| Formula | Symmetry | System | Functional | Remark | Result |
|---|---|---|---|---|---|
| hexagonal TaVN2 (tantalum vanadium nitride) | P-6m2, #187 | -1.2% biaxial strain in the (10-10) plane | PBE | doubtful | density of states within about 0.2 eV of the Fermi level 0.095 states/eV per atom |
| hexagonal InGa2N3 (indium gallium nitride) | P63mc, #186 | +2% uniaxial strain along [11-20] | PBEsol | - | theoretical smallest direct gap 0.506 eV |